{"formula": "Y₄Ir₇Si₆", "sg": "Im-3m", "xc": "DFT (r2SCAN)", "D_calc [g/cm^3]": 11.03, "mean NN distance [Å]": 2.614, "lattice parameter along the a axis [Å]": 8.258, "mean distance between the silicon site and the 5 closest atoms [Å]": 2.546}
{"formula": "HgAl₄As₄S", "sg": "R3m", "xc": "DFT (PBEsol)", "me* [mₑ]": 0.11}
{"formula": "wolframite-type InVO₄", "sg": "P2/c", "case": "-1% biaxial strain parallel to (100)", "xc": "mBJ", "calculated Eg [eV]": 2.51}
{"formula": "Na₂LaYTe₄", "sg": "P2/m", "xc": "hybrid DFT (HSE06)", "V/N [Å³/atom]": 33.2}
{"formula": "hexagonal Ni₃N", "xc": "hybrid DFT (HSE06)", "stiffness matrix element C33 [GPa]": 315.4, "stiffness matrix element C44 [GPa]": 88.47, "Voigt-Reuss-Hill Poisson ratio ν_VRH": 0.328, "longitudinal acoustic velocity (polycrystalline average) [km s⁻¹]": 6.184, "polycrystalline transverse sound velocity [km s⁻¹]": 3.128, "Debye temperature ΘD from the average sound velocity [K]": 491.8}
{"formula": "Na₃ScCl₆", "sg": "R3", "case": "fixed Na₃LuCl₆ cell", "xc": "hybrid DFT (HSE06)", "mean NN distance [Å]": 2.603, "mean distance between the scandium site and the 6 closest atoms [Å]": 2.512}
{"formula": "Cd2ZnS2Se", "sg": "P3m1", "case": "at 1.5 GPa", "xc": "GW (G0W0@LDA)", "calculated Eg [eV]": 1.16}
{"formula": "Sc₃Pd₂Al₄", "sg": "P-6", "xc": "hybrid DFT (HSE06)", "E_f [eV per atom]": -0.87}